formula	space group	theory	result
Pd4NiCo	C2/m	r2SCAN + SOC	magnetic anisotropy constant 0.95 MJ/m³; magnetic anisotropy energy 0.25 meV per magnetic atom
MnAgZn2	P4/mmm	r2SCAN + SOC	magnetic anisotropy constant -0.68 MJ/m³; magnetic anisotropy energy -0.25 meV per magnetic atom
TcK2I2Br4	C2/m	r2SCAN + SOC	magnetic anisotropy constant 0.011 MJ/m³; magnetic anisotropy energy 0.021 meV per magnetic atom
Pd14NiFe	Amm2	r2SCAN + SOC	magnetic anisotropy constant 0.44 MJ/m³; magnetic anisotropy energy 0.32 meV per magnetic atom; magnetic anisotropy field 2.4 T; magnetic hardness parameter 1.61; bound on the energy product 42 kJ/m³
Bi2CrTi6	P-62m	r2SCAN + SOC	magnetic anisotropy constant 0.036 MJ/m³; magnetic anisotropy energy 0.038 meV per magnetic atom
Sn4CoMg	P4/mmm	r2SCAN + SOC	magnetic anisotropy constant -0.21 MJ/m³; magnetic anisotropy energy -0.18 meV per magnetic atom
La2CoNi3As4	P-4m2	r2SCAN + SOC	magnetic anisotropy constant 0.060 MJ/m³; magnetic anisotropy energy 0.064 meV per magnetic atom
HfCrCuS4	P2/m	r2SCAN + SOC	magnetic anisotropy constant 0.024 MJ/m³; magnetic anisotropy energy 0.019 meV per magnetic atom
MnZr6Te2	P-62m	r2SCAN + SOC	magnetic anisotropy constant -0.24 MJ/m³; magnetic anisotropy energy -0.29 meV per magnetic atom
TiCoAl2	P4/mmm	r2SCAN + SOC	magnetic anisotropy constant 0.0065 MJ/m³; magnetic anisotropy energy 0.0011 meV per magnetic atom
RhPt5	C2/m	r2SCAN + SOC	magnetic anisotropy constant 3.40 MJ/m³; magnetic anisotropy energy 1.9 meV per magnetic atom; magnetic anisotropy field 22 T; magnetic hardness parameter 5.21; bound on the energy product 31 kJ/m³
ZrTi2In4	I4/mmm	r2SCAN + SOC	magnetic anisotropy constant 0.16 MJ/m³; magnetic anisotropy energy 0.074 meV per magnetic atom
CrFeAlB2	Amm2	r2SCAN + SOC	magnetic anisotropy constant 0.050 MJ/m³; magnetic anisotropy energy 0.014 meV per magnetic atom; magnetic anisotropy field 0.50 T; magnetic hardness parameter 0.99; bound on the energy product 13 kJ/m³
Co4Ti3Ge4	Immm	r2SCAN + SOC	magnetic anisotropy constant 0.17 MJ/m³; magnetic anisotropy energy 0.040 meV per magnetic atom
AlMnCu2Se4	I-4	r2SCAN + SOC	magnetic anisotropy constant -0.074 MJ/m³; magnetic anisotropy energy -0.081 meV per magnetic atom
Pd14NiCr	Amm2	r2SCAN + SOC	magnetic anisotropy constant 0.040 MJ/m³; magnetic anisotropy energy 0.029 meV per magnetic atom